First-principles data

Crystal	Symmetry	System	Theory	Remark	Result
amorphous InGaZnO4 of low density (5.24 g/cm³)	-	O atom (bonded to 1 Ga and 2 Zn; 2.49 Å from the defect) at an O vacancy (charge 0; the missing O was bonded to 2 Ga and 1 Zn; nearest metals Ga at 1.7 Å, Ga at 1.8 Å, Zn at 1.9 Å, Zn at 2.9 Å and Zn at 3.6 Å)	LAK on r²SCAN geometries	such values missed their lab check; a learned potential made the glass; the sign means little, as η is near 1	NQCC C_Q for ¹⁷O -5.15 MHz
bare RuAl(110)	-	N atom (in C8H24N4Ta; bonded to 2 C and Ta, and to Ru of the surface; one of 2 alike) of reacted Ta(NMe2)5 (split into C8H24N4Ta (on Al and Ru), C2H5N (on Al and Ru) and H (on Ru)), coverage 1.00 per nm²	PBEsol ΔSCF on r²SCAN+rVV10 geometries	not checked against measurements; other products may be lower	N 1s XPS chemical shift vs. the mean for inequivalent N atoms bonded to 2 C and Ta in gas-phase Ta[N(CH3)2]5 (adsorbate-free surface work function added) 0.47 eV
RhCl(PF3)2* + Al(CH3)2* → Al(CH3)2Cl* + Rh(PF3)2* step on the (110) surface of RhAl with mixed Al/Rh termination	-	-	optB88-vdW//rev-vdW-DF2	this method puts whole depositions too far uphill	energy of reaction with all species adsorbed separately -1.00 eV
HfO2	P21/c	baddeleyite structure, axes a < b < c, β = 100°, in tension along [010], other stresses relaxed	r2SCAN	-	lateral strain normal to both the tensile axis and [100] at 10.9% elongation -2.5 %; lateral strain normal to both the tensile axis and [100] at 11.2% elongation -2.4 %; lateral strain normal to both the tensile axis and [100] at 11.6% elongation -2.2 %
CH3CH(CH3)CH3 adsorbed on the Ru (0001) facet	-	-	optB88-vdW//rev-vdW-DF2	the same calculation in rev-vdW-DF2 missed its lab check	E_ads (negative if bound) -0.62 eV; ΔE_form (ref. CH4(g) and H2(g)) 1.28 eV
delta-dinickel silicide	-	(101) top surface, current along [010], single crystal with fully diffuse surfaces	r²SCAN + a Boltzmann size-effect model	not checked against measurements; its bulk resistivity comes from a calculation that missed its lab check	resistivity at 295 K for a film thickness of 5 nm 29.0 micro-ohm cm; resistivity at 295 K for a film thickness of 10 nm 22.7 micro-ohm cm; resistivity at 295 K for a film thickness of 20 nm 19.5 micro-ohm cm
dissociation of adsorbed SiCl2I2 into adsorbed SiClI2 and an adsorbed Cl atom on Si-terminated PtSi(011) (axes b < a < c)	-	-	r²SCAN+rVV10//rev-vdW-DF2	not checked against measurements; a pose with a barely broken bond is lower; a bond is so stretched that an adsorbate may be little more than its pieces	energy of reaction with all species adsorbed separately -2.09 eV
tetragonal barium titanate	-	tantalum incorporated on the barium sublattice	HSE06	the perfect host is probably unstable at 0 K	PL band width W(300 K) for hole capture by the +2 state 0.72 eV
pentatitanium trisilicide (Ti5Si3)	P6_3/mcm, hexagonal	silicon-on-titanium antisite defect, site of multiplicity 4 and symmetry 3.2	RPBE + dilute-defect thermodynamics	not checked against measurements	apparent defect formation energy at 300 °C, stoichiometric composition 3.27 eV; effective defect formation energy E_f,eff from the local Arrhenius slope of concentration at 300 °C, off-stoichiometric with 0.2 at.% excess Si 0.93 eV; effective defect formation energy E_f,eff from the local Arrhenius slope of concentration at 300 °C, off-stoichiometric with 0.2 at.% excess Ti 4.74 eV
borosilicate glass Si-O scission by OH⁻ (aqueous, cluster model Si(OH)3-OB(OH)2)	-	3 further explicit waters, etchant at 1 mol/L, associative path	LC-ωPBE-D3(BJ)/SMD//B3LYP-D4	this method missed its lab check	reactant-complex free energy at 25 °C, referenced to the free reactants -22.7 kJ mol⁻¹; Gibbs free energy of the first transition state (Si-O bond formation and H transfer) relative to the separated reactants at 25 °C 33.8 kJ mol⁻¹; Gibbs free energy change for forming the intermediate adduct from the separated reactants at 25 °C 5.1 kJ mol⁻¹; relative free energy of TS2 at 25 °C (Si-O cleavage, separated reactants taken as zero) 24.7 kJ mol⁻¹; Gibbs free energy of the product complex relative to the separated reactants at 25 °C -24.8 kJ mol⁻¹
pair of neutral Cr and Os atoms in vacuum	-	lowest electronic state found, positive if the Os end is positive	scalar-relativistic r²SCAN	-	μ at 1.3 Å separation -0.17 D; μ at 1.4 Å separation -0.19 D; μ at 1.5 Å separation -0.21 D; μ at 1.6 Å separation -1.44 D; μ at 1.8 Å separation -0.94 D; μ at 2 Å separation -1.65 D
gas-phase reaction Sc(vinyl)3 → ScH(vinyl)2 + C2H2	-	-	CCSD(T)//PBE0-D3(BJ)	not checked against measurements; the saddle lies below the separated products	one-step activation enthalpy at 298 K 147.3 kJ mol⁻¹
loss of H⁺ from [Ce(H3SiO4)(H2O)7]²⁺ to form [Ce(H3SiO4)(OH)(H2O)6]⁺ in aqueous solution	-	ligand, in any protonation state: silicate	ωB97M-V/SMD//B3LYP-D4 with 12 explicit outer waters	this method missed its lab check; the method's mean absolute error on like measurements is 1.6 log units	dissociation constant (pKa, 25 °C) 10.9; standard Gibbs free energy of reaction at 25 °C 62.1 kJ mol⁻¹
a-GaZnO (Ga:Zn = 5:1)	-	hydroxyl's O at interstitial H (charge +1)	LAK ΔSCF on r²SCAN geometries	a learned potential made the glass; some sites include a lasting rearrangement of the glass	dispersion (1 s.d.) of oxygen 1s core-level shifts among 8 sites 0.33 eV
B-Ta2O5	C2/c	interstitial Fe	r²SCAN with HSE06 band edges	a lower state may be missing; a further charge may be stable	most positive stable charge state 5 e; lowest stable defect charge state 0.00 e
wurtzite GaN containing 33.3 at.% indium relative to total cations	-	(0001) film at -2% biaxial strain, one quasi-random Ga32In16N48 cell, uniform polarization reversal through the layered hexagonal structure	r2SCAN	the same calculation in r2SCAN+rVV10 missed its lab check; real films switch at far lower fields	ideal coercive field from the steepest point of the switching energy profile, forward 49.1 MV/cm; Ec,int from the path's maximum slope, backward direction 49.7 MV/cm
HfO2 with the monoclinic P21/c structure, In acceptors on 18.8% of the cation sublattice, O-site vacancies (4.69%) providing charge compensation	-	stress-free, one quasi-random Hf26In6O61 cell	r²SCAN+rVV10	-	mean Born dynamical charge of In 3.48 e; mean Born dynamical charge of Hf 5.03 e; mean Born dynamical charge of O -2.49 e
an N dangling bond (backed by two Si) near the interface of Si2N2O on Si(001)	-	0.9 Å into the amorphous Si2N2O from interface 1, total charge +1, reaction: among the atoms of N-H + H on an anion, a step that breaks Si-H, Si-Si, Si-H and N-H and forms Si-Si, Si-N and H-H	r²SCAN + transition-state theory with a kT/h prefactor	one path at one site in one model; a more direct path may be much lower; an end point may not be fully relaxed; more than one step, with one saddle converged; not checked against measurements	zero-point-corrected log10 of the reverse reaction rate in s⁻¹ at 125 °C 2.6; zero-point-corrected log10 of the reverse reaction rate in s⁻¹ at 400 °C 7.1
the reaction CH2N* → HCN* + H* on Rh(111)	-	-	harmonic transition-state theory on RPBE//rev-vdW-DF2	-	log10 k_fwd (s⁻¹) at 200 °C 5.4; log10 k_fwd (s⁻¹) at 300 °C 6.8; log10 k_fwd (s⁻¹) at 400 °C 7.8; log₁₀(k_−1/s⁻¹), reverse step, per site with θ = 1 for each reacting adsorbate, T = 300 °C 6.7
pair of neutral Sc and Zn atoms in vacuum	-	lowest electronic state found, relative to the separate atoms	scalar-relativistic PBE0	not checked against measurements	interatomic potential at 1.1 Å 56.73 eV; interatomic potential at 1.2 Å 37.59 eV; interatomic potential at 1.3 Å 25.41 eV; interatomic potential at 1.4 Å 17.52 eV; interatomic potential at 1.5 Å 12.18 eV; interatomic potential at 1.6 Å 8.543 eV
HfO2 + 6.25 at.% Nd (cation basis), orthorhombic Pbca, antipolar, with 1.56% of O sites empty to balance the dopant charge	-	stress-free, one quasi-random Hf30Nd2O63 cell	r²SCAN+rVV10	not checked against measurements	pseudocubic lattice parameter, shortest axis 5.034 Å; intermediate pseudo-cubic cell parameter 5.084 Å; longest edge of the pseudocubic cell 5.244 Å
La2Zn5Pb	Cmcm, orthorhombic	r2SCAN structure, axes a < c < b	r²SCAN with spin–orbit coupling	-	ballistic conductance per unit area across the (111) plane 0.349 ×10¹⁵ S/m²
α-cristobalite SiO2(101) with 4.9 single silanols per nm²	-	etch step (*NH)3SiF + CH3F(g) → (*NH)2SiF2 + *NH(CH3) (CH3F breaking the Si-N back bond; NH in place of three of the site's O neighbours), 1.63 nm² cell	RPBE//r²SCAN+rVV10	not checked against measurements	adsorption energy before reaction (negative if bound) -0.01 eV; ΔE from the separated reactants to the product 0.38 eV
clean Cu(111)	-	inhibitor layer of methanesulfonic acid (bound by MeSO3H → CH3SO3* + ½ H2), 1.48 nm² cell, 0.7 molecules per nm²	r²SCAN+rVV10	-	mean interatomic distance of the O-Cu bonds to the surface 2.09 Å; average total Bader charge of the largest chemisorbed fragment of a molecule -0.71 e; Δμ per cell vs. the uninhibited surface (positive for positive end outward) 0.56 e Å
the gas-phase dissociation ScBr → Sc + Br	-	-	r²SCAN-D4//ωB97X-D3(BJ)	not checked against measurements; includes a large, rough spin-orbit shift; a ground state's spin is unsure	BDE(0 K) 4.38 eV
gaseous Mo(CO)4(PMe3)	-	name: tetracarbonyl(trimethylphosphine)molybdenum	ωB97M-V//ωB97X-D3(BJ)	not checked against measurements; far from the other functionals	IE_ad 6.96 eV
Si(110), with one H on each top Si atom versus amorphous SiO2 with 4.1 OH per nm²	-	initial uptake of PCl3 with no inhibitor, precursor at 10 Pa	transition-state theory on rev-vdW-DF2//r²SCAN+rVV10 (no better than guessing on published processes)	this method missed its lab check on sticking probabilities; first steps on ideal surfaces, not a film's selectivity; one patch of a glass that a learned potential made; the slab has a lower form; this approach missed its lab check on selectivity	log10 of the uptake rate on H-terminated Si(110) over that on SiO2 (400 °C) -5.0; log10 of the uptake rate on H-terminated Si(110) over that on SiO2 (500 °C) -4.3; log10 of the uptake rate on H-terminated Si(110) over that on SiO2 (600 °C) -3.7
OH⁻-induced splitting of the Si–N bond of the water-solvated silicon nitride cluster Si(OH)3-NH2	-	4 further explicit waters, etchant at 1 mol/L, associative path	ωB97M-V/C-PCM//B3LYP-D4	this method missed its lab check; in ωB97M-V/SMD it lies below a neighboring minimum, so is no barrier from that side	ΔG‡ for H transfer via TS3 measured from the separated reactants at 25 °C 3.3 kJ mol⁻¹
single Mn atom on suspended single-layer 1T-TiS2 with one V_S in the top face	-	at the transition state for passing through	r²SCAN+rVV10	-	E_def(sheet) 2.32 eV
NiCl2 (10-14)	-	top Ni atom (originally bonded to 5 Cl) carrying 1 acac (the surface has 1 Cl fewer), 1.44 nm² cell	r²SCAN+rVV10	-	q_Bader(Ni) 1.21 e; total net charge on the ligands (Bader) -0.61 e; outward relaxation of the Ni atom 0.34 Å; shortest nickel–surface bond length 2.39 Å; no. of Ni-surface bonds left 4
single Ti atom on S-deficient freestanding monolayer 1T-ZrS2, with a closest pair of S atoms removed from the top and bottom surfaces	-	-	HSE06+rVV10 on r²SCAN+rVV10 geometries	the same calculation in r2SCAN+rVV10 missed its lab check; includes a lasting relaxation of the sheet; the empty opening is metastable	binding energy at the most stable site, relative to the free atom (positive = bound) 4.55 eV; ETS − E_free atom for penetration through the sheet -3.01 eV; energy relative to an adatom on the pristine sheet at its deepest site -0.31 eV; transition-state energy for passing through the sheet, relative to an adatom on the pristine sheet 1.23 eV
otherwise H-covered Ge(001) with a (2×1) reconstruction	-	reaction AsH2C(CH3)3(g) → AsHC(CH3)3* + H* (dissociative adsorption) at the two atoms of one dimer (bare Ge and bare Ge), 2.56 nm² cell	r²SCAN+rVV10	-	d(As–Ge) at the TS (bond formed) 2.44 Å; d(H–Ge) at the TS (bond formed) 2.12 Å; R(As-H) in the transition-state geometry, bond broken 1.66 Å; lower bound on the TS imaginary frequency 687 cm-1